Simulation summary

Q: What does PBE+D3(BJ) give for Bi4AsTe2Se2Br (space group Cm)?
A: The energy of mixing from Bi4AsTe4Br and Bi4AsSe4Br in the C2/m structure is 1.515 meV/atom.